Simulation summary

formula, case, method, remark, result
the aqueous reaction HF + GeF3(SnH3) → GeF4 + SnH4, "undissociated molecules at 1 mol/L in pure water, no explicit solvent", DLPNO-CCSD(T)/CBS//B3LYP-D4 plus ωB97M-V/SMD solvation, checked against only a few measurements; the continuum hydrates HF too weakly, Gibbs energy of reaction at 25 °C 56.0 kJ/mol
bare Mo(110) versus amorphous HfO2 with 6.7 OH per nm², "initial uptake of MoCl5 after the inhibitor butanal (100 Pa; a full layer wherever it stays), precursor at 10 Pa", transition-state theory on optB88-vdW//r2SCAN+rVV10 (no better than guessing on published processes), "r2SCAN+rVV10 missed its lab check on sticking probabilities; first steps on ideal surfaces, not a film's selectivity; one patch of a glass that a learned potential made; the limits are for a further step that takes 1 s or no time; this approach missed its lab check on selectivity; uptake on HfO2 is rough; uptake on Mo(110) is rough", lower limit of log10 of the uptake rate on Mo(110) over that on HfO2 (250 °C) -3.0; lower limit of log10 of the uptake rate on Mo(110) over that on HfO2 (400 °C) -6.4; lower limit of log10 of the uptake rate on Mo(110) over that on HfO2 (550 °C) -8.5; upper limit of log10 of the uptake rate on Mo(110) over that on HfO2 (250 °C) 0.0; upper limit of log10 of the uptake rate on Mo(110) over that on HfO2 (400 °C) -2.0; upper limit of log10 of the uptake rate on Mo(110) over that on HfO2 (550 °C) -2.4
aqueous-phase acidic hydrolysis of the silicon–nitrogen bond by H3O⁺ in silicon nitride modeled as the Si(NH2)2F-NHSiH3 cluster, "associative pathway, 2 additional explicit waters, etchant concentration 1 mol/L", r2SCAN-D4/SMD//B3LYP-D4, this method missed its lab check, "Gibbs energy of the third intermediate relative to the separated reactants (adduct, 25 °C) -63.4 kJ/mol; Gibbs energy of the fourth transition state relative to the separated reactants (2 H transfers, 25 °C) -52.8 kJ/mol; Gibbs energy of the fourth intermediate relative to the separated reactants (adduct, 25 °C) -108.4 kJ/mol; Gibbs energy of the fifth transition state relative to the separated reactants (Si-N breaks, 25 °C) -92.5 kJ/mol; Gibbs energy of the product complex relative to the separated reactants (25 °C) -125.8 kJ/mol"
Hf(HCl)NCl2(ads) on HfN(100) with Hf/N termination, -, r2SCAN+rVV10//rev-vdW-DF2, the same calculation in rev-vdW-DF2 missed its lab check, "formation energy (against Hf(s), HCl(g), NH3(g) and H2(g)) -6.61 eV"
bare C54-phase TiSi2(001), "tetrakis(ethylmethylamido)hafnium adsorbed, lateral cell area 1.57 nm², under 10 Pa of gas", transition-state theory on rev-vdW-DF2//r2SCAN+rVV10, not checked against measurements; includes a rearrangement of the surface; the slab has a lower form, "log10 of the equilibrium fractional coverage by the intact molecule, ignoring reactions (250 °C) 0.0"
a-HfO2 (6.7 OH/nm²), "reaction Hf(NMe2)4 → HfC8H24N4(H)* (in which the surface's O-H bond parts, with what it took from the surface in brackets; Hf(NMe2)4 = tetrakis(dimethylamido)hafnium) at a full inhibitor layer of pyrrole (bound by pyrrole + OH* → C4H4N* + H2O; 3.3 per nm²), surface cell area 1.19 nm²", ωB97M-V//r2SCAN+rVV10, "not checked against measurements; from a constrained structure, not a true saddle; one patch of a glass that a learned potential made; the top may be a constrained point on the way into the layer", "transition-state energy (relative to the separated reactants) -0.81 eV; shift of the transition-state energy by the inhibitor (inhibited less uninhibited surface, each at its best site) 1.84 eV"
a-InGaZnO (In:Ga:Zn = 10:1:1) with one O atom replaced by N, "O site, originally CN = 3 with r(O–In) = 2.09, 2.15, 2.18 Å", DD-PBE0, "a learned potential made the glass; not checked against measurements, and a related check on crystals missed; one site in one model", transition level below conduction band (+1/-1) 0.71 eV; transition level above valence band (+1/-1) 2.05 eV
gas-phase reaction Ta(CF3)F4 → Ta(CF3)F3 + F, -, r2SCAN-D4//PBE0-D3(BJ), -, bond dissociation enthalpy at 298 K 585.0 kJ/mol
amorphous In-Ga-Zn oxide (In:Ga:Zn = 1:3:6), "Ga atom (bonded to 4 O; 3.64 Å from the defect) at an O vacancy holding one H (charge -1; as H on metal; the missing O was bonded to 1 Ga and 3 Zn; nearest metals Ga at 1.7 Å, Zn at 2.0 Å, Zn at 2.7 Å, Zn at 3.1 Å and Zn at 3.2 Å)", r2SCAN, "such values missed their lab check; a learned potential made the glass; it may ionize in a larger cell; metals trap two of the electrons, and in HSE06 such forms are almost never as stable as charge +1", quadrupole coupling C_Q of ⁷¹Ga -13.4 MHz; field-gradient asymmetry η 0.73
Mo monomer on a pseudomorphic W monolayer supported on Mo(110), -, r2SCAN+rVV10, this method missed its lab check on metal adatoms; the added element's arrangement is assumed, adsorption energy from the free atom (negative if bound) -5.271 eV
H interstitial near the interface of fully strained Al0.25Ga0.75N on GaN(0001), "5.0 Å into the Al0.25Ga0.75N from interface 1, the Ga face, (0001), of GaN against Al0.25Ga0.75N, bonded to 1 N at charge +1, bonded to 1 Al + 2 Ga at charge -1", r2SCAN, one site in one model; shallow levels aren't counted, stable charge with the Fermi level at the VBM of GaN 1 e; stable charge with the Fermi level at the CBM of GaN -1 e
gaseous ZnCl(OMe), name: chloro(methoxo)zinc, binary-encounter-Bethe (BEB) theory on Hartree-Fock orbitals with an ωB97M-V threshold, not checked against measurements, total electron-impact ionization cross section at 100 eV 9.89 Å²; total electron-impact ionization cross section at 200 eV 8.30 Å²; total electron-impact ionization cross section at 500 eV 5.23 Å²; total electron-impact ionization cross section at 1000 eV 3.30 Å²
clean Co(0001), "ordered monolayer of the amine C12H27N (R-NH2 → RNH2*, R = dodecyl), packing density 5.44 molecules/nm², 2 per supercell", rev-vdW-DF2, -, number of gauche bonds in the tails 0 per cell; mean number of bonds to the surface 1 per molecule; mean bond length from the molecule's N to the surface's Co 2.16 Å
the reaction CH2C(N)N* → CH2CN* + N* on Ni/Si-terminated NiSi(111), -, r2SCAN+rVV10//rev-vdW-DF2, the same calculation in rev-vdW-DF2 missed its lab check, activation barrier from the adsorbed reactant 1.47 eV
"Bi-substituted SiGe (F-43m, Ge-site dopant fraction 6.25%, dopant concentration 1.5×10²¹ cm⁻³)", "ordered alloy, neutral dopants in a periodic supercell, undoped r2SCAN lattice parameters, without SOC", r2SCAN, the same calculation in HSE06 missed its lab check; the sampled k-points may miss some valleys, optical effective mass (undoped host with as many electrons in jellium) 0.392 m_e; unscreened plasma energy (undoped host with as many electrons in jellium) 2.27 eV
short-circuited TiN(111)/Hf0.5Zr0.5O2(001)/TiN(111) capacitor with a polar Pca2_1 film and Ti-terminated electrodes, "8 cation planes thick, ordered alloy, rock-salt TiN strained to fit the film, abrupt single-domain model, polarization counted from cubic fluorite, with 1 O removed for each outermost cation at its top interface, at the bottom electrode", PBEsol with a finer k-mesh on r2SCAN+rVV10 geometries, "the same calculation in r2SCAN+rVV10 missed its lab check; a band edge is near the Fermi level in r2SCAN+rVV10, so carriers may spill into the film; includes any change in the interface's bonding", change in the electron barrier on polarization switching (pointing away from the electrode minus toward it) 0.25 eV